crystal & symmetry & system & method & calculated bandgap energy [eV] & expt. \\
\hline
ZnBe3O4 & Pmn21 & - & hybrid DFT (HSE06) & 6.38 & - \\
monoclinic tellurium(IV) oxide & P2₁/c & - & hybrid DFT (HSE06) & 4.12 & TeO2 (α, P41212): optical gap = 3.75 eV \\
triclinic Hg₅SCl₄ & P1̄ & - & r2SCAN+rVV10 & 2.28 & - \\
orthorhombic WRePt₂ & Cmcm & - & DFT (r2SCAN) & 0.00 & - \\
cubic LiAg₃I₄ & P4̄3m & start: r²SCAN & GW (G0W0 from r2SCAN) & 3.52 & - \\
IrPSe & Pca21 & - & hybrid DFT (HSE06) & 2.12 & - \\
Bi4Au2O9 & P-421c & - & hybrid DFT (HSE06) & 2.10 & - \\
Li3SCl & P63mc & - & hybrid DFT (HSE06) & 5.06 & - \\
tetragonal LiV₂F₆ & P4₂/mnm & - & r2SCAN+U & 0.00 & - \\
monoclinic BaNi₃O₆ & C2/m & - & DFT (r2SCAN) & 0.68 & - \\
K2CuSbCl6 & Fm-3m & - & hybrid DFT (HSE06) & 1.61 & - \\
trigonal magnesium thioindate & P3m1 & - & DFT (r2SCAN) & 0.14 & - \\
hexagonal MoIrP & P6̄2m & - & DFT (PBE) & 0.00 & - \\
tetragonal KSiBO₄ & I4̄ & - & hybrid DFT (HSE06) & 7.19 & - \\
triclinic Tl₄Ge₂Te₅ & P1̄ & - & hybrid DFT (HSE06) & 0.22 & - \\
monoclinic Cs₃(N₃)Te & Cm & - & an optimally tuned hybrid with spin-orbit coupling & 3.79 & - \\
monoclinic ordered FeSe₀.₅S₁.₅ & Pc & - & hybrid DFT (HSE06) & 2.00 & - \\
AgScHf2O6 & C2/m & - & DFT (r2SCAN) & 3.31 & - \\
monoclinic Fe₂OCl₄ & C2/m & - & DFT (r2SCAN) & 1.34 & - \\
tetragonal Cd₂AlPN₄ & I4̄2m & - & r2SCANh & 1.88 & - \\
monoclinic Li₂Al₂SeSCl₄ & C2 & - & r2SCAN+rVV10 & 4.69 & - \\
TlRa2TaO6 & Fm-3m & - & hybrid DFT (HSE06) & 3.59 & - \\
rhombohedral SrCa₂SnS₄ & R3̄m & - & DFT (r2SCAN) & 2.07 & - \\
orthorhombic RbCdZrF₇ & Cmcm & - & hybrid DFT (HSE06) & 7.55 & - \\
tetragonal Na₅Cd₄Pb₁₁ & P4/mmm & - & DFT (r2SCAN) & 0.00 & - \\
rhombohedral RbKO & R3̄m & - & hybrid DFT (HSE06) & 2.87 & - \\
Cs2YInF6 & Fm-3m & - & hybrid DFT (HSE06) & 4.76 & - \\
monoclinic KSbS₃ & Pc & start: r²SCAN & GW (G0W0 from r2SCAN) & 2.18 & - \\
TlSbSe2 & P21/c & - & r2SCAN+rVV10 & 0.77 & TlSbSe2 (monoclinic, P21): band gap = 0.82 eV (single crystal) \\
orthorhombic Rb₂P₂S₆ & Immm & - & HSEsol & 2.77 & - \\
RbZnIn2P3 & P3m1 & - & hybrid DFT (HSE06) & 1.53 & - \\
orthorhombic KPdF₃ & Pnma & - & hybrid DFT (HSE06) & 3.72 & - \\